compound	case	theory	remark	result
indium zinc oxide (amorphous, 1 In per 2 Zn)	Zn atom (bonded to 4 O; 3.41 Å from the defect) at an O vacancy holding two H (charge 0; as two H on metals; the missing O was bonded to 1 In and 3 Zn; nearest metals Zn at 1.8 Å, In at 1.8 Å, Zn at 2.2 Å, Zn at 2.7 Å and In at 3.2 Å)	LAK on r2SCAN geometries	such values missed their lab check; a learned potential made the glass	⁶⁷Zn NMR quadrupolar coupling parameter C_Q 15.7 MHz
gallium zinc oxide (amorphous, 1 Ga per 1 Zn)	Zn atom (bonded to 3 O and 1 H; to 4 O without the defect; 1.90 Å from the defect) at an O vacancy holding one H (charge -1; as H on metal; the missing O was bonded to 2 Ga and 2 Zn; nearest metals Ga at 1.1 Å, Ga at 1.7 Å, Zn at 2.3 Å, Zn at 2.4 Å and Zn at 3.5 Å)	LAK on r2SCAN geometries	such values missed their lab check; a learned potential made the glass; metals trap two of the electrons	⁶⁷Zn NMR quadrupolar coupling parameter C_Q 39.3 MHz
amorphous multicomponent oxide with In, Ga and Zn cations in a mole ratio of 1:3:6	Zn atom (bonded to 4 O at 1.87 to 2.13 Å), defect-free quenched configuration #7	r2SCAN with semicore states	such values missed their lab check; a learned potential made the glass	⁶⁷Zn NMR quadrupolar coupling parameter C_Q -25.7 MHz
indium zinc oxide (amorphous, 2 In per 1 Zn)	Zn atom (bonded to 4 O; 3.65 Å from the defect) (the lower in coupling of 2 such) at an O vacancy (charge +2; the missing O was bonded to 1 In and 3 Zn; nearest metals Zn at 1.9 Å, Zn at 2.3 Å, Zn at 2.4 Å, In at 2.5 Å and In at 3.3 Å)	HSE06 on r2SCAN geometries	such values missed their lab check; a learned potential made the glass; the sign means little, as η is near 1	⁶⁷Zn NMR quadrupolar coupling parameter C_Q 14.4 MHz
amorphous In-Zn oxide (In:Zn = 1:5)	Zn atom (bonded to 5 O; 3.98 Å from the defect) at an O vacancy holding one H (charge +1; as H on metal; the missing O was bonded to 4 Zn; nearest metals Zn at 1.9 Å, Zn at 1.9 Å, Zn at 2.1 Å, Zn at 2.6 Å and Zn at 3.2 Å)	LAK on r2SCAN geometries	such values missed their lab check; a learned potential made the glass	⁶⁷Zn NMR quadrupolar coupling parameter C_Q 22.1 MHz
amorphous In-Ga-Zn oxide (In:Ga:Zn = 1:1:4)	Zn atom (bonded to 4 O at 1.89 to 2.07 Å), defect-free, quenched sample 6	LAK on r2SCAN geometries	such values missed their lab check; a learned potential made the glass; the sign means little, as η is near 1	⁶⁷Zn NMR quadrupolar coupling parameter C_Q 22.8 MHz
gallium zinc oxide (amorphous, 1 Ga per 2 Zn)	Zn atom (bonded to 4 O; 3.13 Å from the defect) at an O vacancy (charge +2; the missing O was bonded to 2 Ga and 2 Zn; nearest metals Zn at 2.1 Å, Ga at 2.2 Å, Ga at 2.5 Å, Zn at 2.6 Å and Zn at 3.1 Å)	HSE06 on r2SCAN geometries	such values missed their lab check; a learned potential made the glass; includes a lasting rearrangement of the glass	⁶⁷Zn NMR quadrupolar coupling parameter C_Q 24.0 MHz
indium zinc oxide (amorphous, 1 In per 1 Zn)	Zn atom (bonded to 4 O; 3.53 Å from the defect) at interstitial H (charge -1; as H on metal; nearest metals In at 1.9 Å, In at 2.0 Å, In at 2.6 Å, In at 3.2 Å and In at 3.5 Å)	LAK on r2SCAN geometries	such values missed their lab check; a learned potential made the glass; usually not the lowest form at this charge	⁶⁷Zn NMR quadrupolar coupling parameter C_Q 18.6 MHz
amorphous multicomponent oxide with In, Ga and Zn cations in a mole ratio of 1:3:2	Zn atom (bonded to 4 O; 3.89 Å from the defect) at an O vacancy with one H 2.1 Å away (charge -1; as H on metal; the missing O was bonded to 1 In, 1 Ga and 1 Zn; the metals nearest to the vacant site are Zn at 1.5 Å, Ga at 1.6 Å, In at 2.4 Å, Ga at 3.1 Å and Zn at 3.3 Å)	DFT-r2SCAN	such values missed their lab check; a learned potential made the glass; the structure isn't a minimum in HSE06; metals trap two of the electrons, and in HSE06 such forms are almost never as stable as charge +1	⁶⁷Zn NMR quadrupolar coupling parameter C_Q 20.1 MHz; electric-field-gradient (EFG) asymmetry η 0.18
amorphous multicomponent oxide with In, Ga and Zn cations in a mole ratio of 5:1:6	Zn atom (bonded to 4 O; 3.89 Å from the defect) at interstitial H (charge -1; as H on metal; nearest metals Zn at 1.6 Å, In at 2.0 Å, In at 3.3 Å, In at 3.3 Å and Zn at 3.4 Å)	DFT-r2SCAN	such values missed their lab check; a learned potential made the glass; usually not the lowest form at this charge; the sign means little, as η is near 1	⁶⁷Zn NMR quadrupolar coupling parameter C_Q 21.3 MHz; electric-field-gradient (EFG) asymmetry η 0.98
indium zinc oxide (amorphous, 1 In per 3 Zn)	Zn atom (bonded to 4 O; 2.73 Å from the defect) at an O vacancy holding one H (charge -1; as H on metal; the missing O was bonded to 2 In and 1 Zn; nearest metals Zn at 1.9 Å, In at 2.1 Å, In at 2.2 Å, Zn at 2.6 Å and Zn at 2.9 Å)	LAK on r2SCAN geometries	such values missed their lab check; a learned potential made the glass; it may ionize in a larger cell; metals trap two of the electrons, and in HSE06 such forms are almost never as stable as charge +1	⁶⁷Zn NMR quadrupolar coupling parameter C_Q -24.3 MHz
amorphous Ga-Zn oxide (Ga:Zn = 1:5)	Zn atom (bonded to 4 O at 1.89 to 2.03 Å), defect-free, quenched sample 6	LAK on r2SCAN geometries	such values missed their lab check; a learned potential made the glass	⁶⁷Zn NMR quadrupolar coupling parameter C_Q -22.1 MHz
amorphous In-Ga-Zn oxide (In:Ga:Zn = 5:1:3)	Zn atom (bonded to 5 O; 3.66 Å from the defect) at an O vacancy holding one H (charge +1; as H on metal; the missing O was bonded to 1 In, 1 Ga and 1 Zn; nearest metals Ga at 1.7 Å, Zn at 1.8 Å, In at 2.3 Å, Zn at 3.4 Å and In at 3.5 Å)	LAK on r2SCAN geometries	such values missed their lab check; a learned potential made the glass	⁶⁷Zn NMR quadrupolar coupling parameter C_Q 21.0 MHz
amorphous In-Ga-Zn oxide (In:Ga:Zn = 3:1:2)	Zn atom (bonded to 4 O; 2.37 Å from the defect) at interstitial H (charge -1; as a hydroxyl; nearest metals Zn at 2.4 Å, Zn at 2.5 Å, Ga at 2.9 Å, Ga at 3.2 Å and In at 3.3 Å)	LAK on r2SCAN geometries	such values missed their lab check; a learned potential made the glass; it may ionize in a larger cell; metals trap two of the electrons, and in HSE06 such forms are almost never as stable as charge +1; includes a lasting rearrangement of the glass	⁶⁷Zn NMR quadrupolar coupling parameter C_Q 37.9 MHz
amorphous multicomponent oxide with In, Ga and Zn cations in a mole ratio of 2:1:2	Zn atom (bonded to 4 O; 3.57 Å from the defect) at interstitial H (charge -1; as H on metal; nearest metals Zn at 1.7 Å, Zn at 1.7 Å, In at 3.2 Å, In at 3.2 Å and Zn at 3.5 Å)	DFT-r2SCAN	such values missed their lab check; a learned potential made the glass; usually not the lowest form at this charge	⁶⁷Zn NMR quadrupolar coupling parameter C_Q 22.0 MHz; electric-field-gradient (EFG) asymmetry η 0.50
gallium zinc oxide (amorphous, 5 Ga per 1 Zn)	Zn atom (bonded to 5 O; 3.09 Å from the defect) at interstitial H (charge +1; as a hydroxyl; nearest metals Ga at 2.5 Å, Ga at 2.5 Å, Ga at 2.8 Å, Zn at 3.1 Å and Zn at 3.3 Å)	LAK on r2SCAN geometries	such values missed their lab check; a learned potential made the glass	⁶⁷Zn NMR quadrupolar coupling parameter C_Q 31.9 MHz